Simulation summary

Within r2SCAN+rVV10, parallel-stacked bilayer WS2 in AbA BcB registry (planes listed from the bottom, A/B/C for anions, doped via symmetric top and back gates, Fermi-Dirac smearing of 300 K, atomic coordinates frozen) (remark: not checked against measurements; rough if the carriers fill a light pocket) is found to have a Fermi energy minus valence-band-edge energy at a sheet hole density of 3×10¹³ cm⁻² of -76 meV, a Fermi energy minus valence-band-edge energy at a sheet hole density of 1×10¹³ cm⁻² of -13 meV, a Fermi energy minus valence-band-edge energy at a sheet hole density of 0.3×10¹³ cm⁻² of 28 meV, an EF relative to the CBM (ns = 0.3×10¹³ cm⁻²) of -30 meV, an EF relative to the CBM (ns = 1×10¹³ cm⁻²) of 3 meV and an EF relative to the CBM (ns = 3×10¹³ cm⁻²) of 34 meV.